formula  space group  case  theory  largest shift of a host atom [Å]
Al6Cd4O12S  I-43m  neutral Vac_O defect, supercell of 46 atoms  r²SCAN  0.592